First-principles data

Compound & Space group & Case & Theory & Remark & Result & experiment \\
\hline
KRb2Au3Sb2 & R-3m & Ba substituting for K, 1 in 4 & r²SCAN+rVV10 & doubtful: it includes the strain energy of another functional's geometry & substitutional energy -0.31 eV & - \\
kieserite-type MgH$_2$SeO$_5$ & - & S$_{\mathrm{Se}}$, 1-in-4 replacement & r2SCAN meta-GGA & - & calculated largest gap near E$_F$ 4.176 eV; calculated HOMO-LUMO energy gap ΔE$_{HL}$ 4.176 eV & - \\
In4Ga2Se3S3 & - & sheet & PBEsol+D3(BJ) & doubtful & E$_{vac}$ − E$_{CBM}$ 4.27 eV & - \\
CuI & P3m1 & sheet, 4 layers & PET-MAD-S 1.6+D3(BJ) (machine-learned potential) & - & cleavage energy E$_{cl}$ 0.32 J/m2 & - \\
Sc$_4$Se$_2$Te$_3$S & - & atomically thin sheet & GGA-PBE & doubtful & E$_{vac}$ − E$_{CBM}$ 5.09 eV & - \\
Si5GeN8 & R-3m & - & GGA-PBE & - & static k value 13.7 & - \\
MgZnO$_2$ & P$\bar{4}$m2 & Ag$_{\mathrm{Mg}}$, 1-in-8 replacement & GGA-PBE & - & total spin moment m$_s$ of the cell 1 μ_B; highest spin magnetic moment among all atomic sites 0.290 μ_B & - \\
rock-salt ZrC & Fm$\bar{3}$m & (110) facet, film thickness 11.6 Å & r2SCAN meta-GGA & - & surface energy 3.46 J/m2 & ZrC (Fm-3m): mean surface energy 0.9 J/m² \\
CrNiTe$_2$ & P$\bar{3}$m1 & (11$\bar{2}$0) facet, film thickness 8.0 Å & GGA-PBE & - & average nearest-neighbor distance ⟨d$_{NN}$⟩ 2.588 Å; geometric slab thickness excluding atomic radii 6.297 Å; shortest interatomic distance d$_{min}$ 2.519 Å & - \\
MoW$_3$Te$_8$ & Pm & neutral V$_{\mathrm{Te}}$ (site 3 of 8), 24-atom supercell, elemental reference states & optB88-vdW & doubtful: it includes the strain energy of another functional's geometry & energy of formation 2.24 eV & - \\
CdSnTe$_3$ & R3m & (11$\bar{2}$0) facet, film thickness 4.4 Å & MACE-MPA-0 (machine-learned potential) & - & surface energy 0.01 J/m2 & - \\
ordered BiSbSe$_{0.5}$S$_{0.5}$Te$_2$ & - & lead dopant on an antimony site (site 2 of 2) in a sheet, 1 out of 4 & PBEsol+D3 & doubtful & total spin moment m$_s$ of the cell 0.091 μ_B; highest spin magnetic moment among all atomic sites 0.011 μ_B & - \\